Crystal & Space group & Method & Extinction coefficient κ of the film at a wavelength of 193 nm & 193 nm refractive index (RI) of the film & Layer thickness d (OD = 3, λ = 193 nm) [nm] \\
\hline
Zr$_{2}$Tc & Cmcm, no. 63 & r²SCAN, with independent particles & 2.69 & 1.00 & 41 \\